First-principles data

- ReTeSe [F-43m, #216], (311) surface: r2SCAN+rVV10 (remark: may be polar) surface energy per unit area 0.96 J m-2
- SmNiC2 [Amm2]: DFT-r2SCAN ρ(300 K) for 8 nm × 8 nm wire from r2SCAN 48.7 micro-ohm cm